Y₂AgF₈ [C2/m], lattice fixed to that of La₂AgF₈ by r2SCAN meta-GGA (remark: without LO-TO splitting) -> ω_max(Γ) 408 cm^-1